compound, space group, system, theory, remark, result
orthorhombic P, "Cmce, orthorhombic", "substitutional arsenic dopant, 1/24 substitution", LDA, -, substitution energy 0.19 eV
monoclinic W6Mo, "C2/m, monoclinic", -, revPBE, -, electronic DOS in a window of about ±0.2 eV centered on the Fermi energy 0.465 states/eV per atom
Ca2HfSnO6, P21/c, -, SevenNet-l3i5+D3(BJ) (machine-learned potential), -, shear modulus (VRH average) 84.77 GPa; isotropic Young's modulus in the Voigt–Reuss–Hill (VRH) scheme 216.4 GPa; maximum phonon frequency at Γ (simulation cell) 748.6 1/cm; energy relative to the composition-weighted average of CaSnO3 and CaHfO3 in their Pnma forms -7.380 meV atom⁻¹; VRH Poisson's ratio 0.276; longitudinal wave speed cL in a polycrystal 6.643 km s⁻¹
monoclinic Sn7ZnO8, "Cm, monoclinic", "2D form, layer count 1", SevenNet-0+D3(BJ) (machine-learned potential), doubtful: it relaxed to a cell whose proportions differ from the given one's by over 8%, cleaving energy 0.41 J m⁻²
α-GeTe, "R3m, rhombohedral", "neutral antisite tellurium on the germanium sublattice, supercell of 32 atoms", PBEsol, doubtful, calculated ε(lowest unoccupied) − ε(highest occupied) 0.000 eV
rock-salt InP, -, "neutral indium vacancy, 32-atom supercell, In-rich conditions", LDA, doubtful, E_form 2.12 eV
In3Al2GaSe3Te3, -, sheet, PBEsol, -, ΔEf -0.38 eV per atom
YSc5N6, P2/m, "Ga substituting for Sc (site 1 of 3), 1 in 10", PET-MAD-S 1.6 (machine-learned potential), -, substitution energy 4.37 eV